Computed values

Bi3B5O12 (Pnma) by HSE06 -> theoretical Eg (1L) 5.02 eV